Computed values

With r²SCAN, we obtain for sulfur at the oxygen position (S_O) in rutile tin dioxide (space group P42/mnm) (spin-polarized, total moment 1 μB at charge state +1 and 0 μB at charge state 0) (remark: one charge is never the lowest (negative U); such values missed their lab check) an effective phonon frequency ħΩ for charge state +1 in the +1/0 configuration coordinate diagram of 21 meV, a Franck–Condon relaxation energy in charge state 0 after a vertical transition from charge state +1 of 0.77 eV, a Huang–Rhys factor for lattice relaxation after the charge-state change +1 → 0, evaluated in charge state 0 of 27, an effective phonon frequency ħΩ for charge state 0 in the +1/0 configuration coordinate diagram of 21 meV and an emission FWHM at 0 K for electron capture in charge state +1 of 0.42 eV. Calculations on a freestanding (112) thin film (t = 1.13 nm) of NbAs (niobium arsenide) (space group I41md) (non-symmetric slab, 10 layers of atoms, niobium-terminated upper face decorated with ordered hydrogen adatoms at an areal density of 3.2 nm⁻²) with r²SCAN (remark: this method missed its lab check on elements' work functions; magnetic here, unlike the bulk, perhaps spuriously) yield an average work function of the top and bottom surfaces of 4.28 eV. With r²SCAN, we obtain for the aluminum–indium complex (Al_Ga–In_Ga) in monoclinic gallium oxide (charge 0, on the Ga site with 6 O at 1.94 to 2.07 Å, atom: In with 6 O at 2.07 to 2.21 Å, part of the defect) a ground-state partial charge on indium from Bader analysis of 1.97 e. Calculations on an O atom (bonded to 3 In and 1 Zn; 3.78 Å from the defect) at interstitial H (charge -1; as H on metal; nearest metals In at 1.9 Å, In at 2.2 Å, Ga at 2.9 Å, Zn at 2.9 Å and In at 3.1 Å) in amorphous In-Ga-Zn-O (In:Ga:Zn = 10:1:1) with LAK on r2SCAN geometries (remark: such values missed their lab check; a learned potential made the glass; usually not the lowest form at this charge) yield a ¹⁷O quadrupolar coupling constant C_Q of 2.63 MHz. Calculations on Fe migration by the interstitial mechanism in anatase TiO2 (space group I41/amd) (path: the lowest for long-range travel, charge +3) with GGA-PBEsol (remark: the supercell may bias an open shell's anisotropy; not checked against measurements) yield a dE_m/dε for in-plane biaxial strain, (001) plane (ε > 0 in tension) of 54 meV/%, a lowest (signed) strain coefficient of the migration energy among orientations, under uniaxial tension along [100] of -41 meV/% and a max. dE_m/dε over orientations (uniaxial stress ∥ [100], tensile ε > 0) of 86 meV/%. With DD-r2SCAN, we obtain for rhenium at the titanium position (Re_Ti) in antiferrodistortive strontium titanate (spin-polarized, total moment 2 μB at charge state +1 and 3 μB at charge state 0) (remark: depends on the cell's size; may include a distortion of the host itself; such values missed their lab check) a vertical PL energy, conduction band electron captured by the defect at q = +1 of 0.26 eV, a vertical defect-to-conduction-band transition energy, initial charge 0 of 2.07 eV, a vertical photoluminescence energy for hole capture at charge 0 of 1.68 eV and a vertical absorption energy for exciting a valence band electron to the defect at charge +1 of 3.49 eV. With rev-vdW-DF2, we obtain for the reaction Ru(cymene)(tmm)* → Ru(cyclo[C(CH(CH3)2)CHCHC(CH2)CHCH])(tmm)* + H* on Ru(0001) precovered with 7.5 O per nm² (1.59 nm² cell, cymene: p-cymene, tmm: trimethylenemethane) (remark: this method missed its lab check on clean surfaces' barriers; the barrier may be too high, as the path starts above the reactants' lowest state) an energy barrier for the surface reaction from the adsorbed initial state of 0.71 eV and a coverage-induced shift of the transition-state energy from its clean-surface value, both relative to the gas phase of 0.60 eV. With r2SCAN+rVV10, we obtain for the reaction O-H* + O-SiH3* → (O)2SiH2* + H2 (later ligand exchange; following O-H* + SiH3(NiPr2) → O-SiH3* + HNiPr2; the grafted Si is bonded to one O of the surface) on hydroxylated α-cristobalite SiO2(101) (single silanols, 4.9 OH/nm²) (in-plane supercell area of 1.63 nm²) a product bond length r(Si–O) for the newly formed bond of 1.64 angstrom.